First-principles data

1. 4H-SiC (P63mc), Li on C's site, 4H polytype, quasi-cubic (k) C site, charge -1, Li relaxed off the site, like an interstitial beside a vacancy, no free-carrier scattering, averaged over directions: r²SCAN + T-matrix and Boltzmann transport (remark: this method missed its lab check on dopants that give free carriers; the defect's scattering is probably a little low) lattice thermal conductivity at 300 K (1e17 defects/cm³) 428 W/(m K), lattice thermal conductivity at 300 K (1e18 defects/cm³) 418 W/(m K), lattice thermal conductivity at 300 K (1e19 defects/cm³) 354 W/(m K), lattice thermal conductivity at 300 K (1e20 defects/cm³) 201 W/(m K)